Calculated properties

| Crystal | Symmetry | Case | Method | Result | observed |
|---|---|---|---|---|---|
| Ti2RuO | P4/mmm | - | r2SCAN meta-GGA | density 6.59 g/cm³; energy above competing phases 427 meV/atom; cohesive energy 6.02 eV/atom; states at Fermi level 0.89 per eV per atom | - |
| Ba$_2$Cu$_6$Ga$_{11}$ | R-3m, No. 166 | - | r2SCAN meta-GGA | computed band gap 0.00 eV | - |
| CrGa | Pnma, No. 62 | - | r2SCAN meta-GGA | bulk modulus 88 GPa | - |
| GeS2 | C2/c | - | r2SCAN+rVV10 | density 3.17 g/cm³; energy above competing phases 197 meV/atom; cohesive energy 3.61 eV/atom | GeS2 (phase not stated): density 2.9 g/cm³, cohesive energy 3.63 eV per atom (heats of formation) |
| BaV$_6$O$_{16}$ | Cm, No. 8 | - | r2SCAN+U | net moment 0.00 μB per atom | - |
| CaFeGe | P4/nmm | double counting: fixed, bands: r2scan, kelvin: 600 | r2SCAN+DMFT at 600 K with a fixed double counting, paramagnetic | paramagnet's gap by DMFT 0.0 eV; paramagnet's largest lasting local moment along one axis by DMFT 1.41 μB; largest instantaneous local moment along one axis by DMFT 2.20 μB | - |
| cubic indium oxide | - | - | HSE06 hybrid DFT | energy of formation -1.63 eV per atom | formation enthalpy -907.1 kJ/mol (298 K) |
| B$_3$AsP$_2$ | Imm2, No. 44 | - | derived from diffusion Monte Carlo on cohesion (with LDA's fixed nodes) and from the RPA on formation and cohesion (on r2SCAN's orbitals) | shortfall of the RPA's cohesive energy 0.25 eV per atom | - |
| iron germanide | I-4m2, No. 119 | - | r2SCAN meta-GGA | density 7.01 g/cm³; energy above competing phases 390 meV/atom; cohesive energy 3.93 eV/atom; states at Fermi level 0.47 per eV per atom | - |
| cotunnite-type calcium fluoride | - | - | r2SCAN meta-GGA | energy of formation -4.21 eV per atom | CaF2 (Fm-3m): formation enthalpy -1219.6 kJ/mol |
| Sr$_2$TeO$_5$ | P2$_1$2$_1$2$_1$, No. 19 | - | r2SCAN meta-GGA | computed band gap 2.95 eV | - |
| AgTeOF$_5$ | P-1, No. 2 | - | r2SCAN meta-GGA | computed band gap 1.67 eV | - |